DFT results

* oxygen interstitial close to the amorphous Al2O3/amorphous SiO2 interface, 5.5 Å from interface 1 in a-SiO2, bonded to 2 Si for q = +1 and to 2 Si for q = -2: HISS (remark: one site in one model; includes a wider rearrangement of the stack; the defect moves or rebonds away from this site; not converged with the cell's size; its depth differs with its charge; the same calculation in HSE06 missed its lab check) (0/-2) charge transition level above the VBM of amorphous Al2O3 2.31 eV